formula & case & theory & remark & result \\
\hline
silanol-terminated SiO2(101) in the α-cristobalite structure, αOH = 4.9 OH/nm² (single silanols only) & reaction O-TaCl4* + BEt3 → O-TaEtCl3* + BEt2Cl (ligand swap with a co-reactant; following O-H* + TaCl5 → O-TaCl4* + HCl; the grafted Ta is bonded to one O and one OH of the surface), 1.63 nm² surface cell & RPBE//r2SCAN+rVV10 & not checked against measurements; a higher saddle may lie on the way & Ea from the adsorbed state 1.01 eV; transition-state energy relative to the separated reactants 1.48 eV; Ea,rev (from adsorbed products) 0.60 eV; overall energy barrier including desorption (largest rise from any state to a later one) 1.48 eV \\
ZnO & (H(i) + Li(Zn)) complex, lowest-energy structure taken separately for each charge & HSE06 & not checked against measurements & relaxation volume in charge state 0 2.1 Å^3; formation energy sensitivity to equibiaxial tensile strain in the (001) plane for the defect with charge 0, ∂E_form/∂ε -6 meV/%; strain derivative of the defect formation energy under uniaxial tension along [100], charge state 0 -2 meV/% \\